Compound	Symmetry	System	Theory	Remark	Result
V4Fe4Ir5	I4/m	(100) surface, 4.7 Å film	DFT-PBEsol	doubtful	workfunction 4.53 eV
AlB3P2As2	P3m1, #156	neutral V_{As} center (3-fold site), 32-atom simulation cell	DFT-HSE06	-	near-Fermi-level density of states (DOS, window half-width ≈ 0.4 eV) 0.045 states/eV per atom
Fe-Pt-Pd-Ni compound Fe6PtPdNi2	P4mm, #99	(110)-oriented surface, 7.5-Å-thick slab	HSEsol	-	net magnetic moment μ 2.12 μB per atom
CdZn2Se3 (cadmium zinc selenide)	P3m1, #156	(11-20)-oriented surface, 8.2-Å-thick slab	Stillinger-Weber (force field)	-	γ_surf 0.86 J/m^2
Pb2SnS3 (lead tin sulfide)	Pmmn, #59	(001)-oriented surface, 11.8-Å-thick slab	DFT-HSE06	-	computed energy band gap 1.47 eV
inverse Heusler Fe2CoSi	F-43m	(110) surface, 5.9 Å film	HISS	-	computed energy band gap 0.00 eV
V2OH2F2	C2/c	-	DFT-r2SCAN	-	incompressibility 79 GPa
YScN2 (yttrium scandium nitride)	P-3m1, #164	P_{N} center (next to 6 Y), sublattice concentration 1/24	DFT-PBEsol	-	computed highest occupied to lowest unoccupied eigenvalue gap 0.000 eV